Computed values

TaVC in P3m1, (11-20) surface, 6.1 Å film
functional: MACE-MPA-0 (machine-learned potential)
surface formation energy: 2.99 J m-2

InGa₂P₃(110) surface in Cmc2₁, No. 36, 7.7 Å film
functional: DFT (LDA)
remark: doubtful: it includes the strain energy of another functional's geometry
surface formation energy: 0.78 J m-2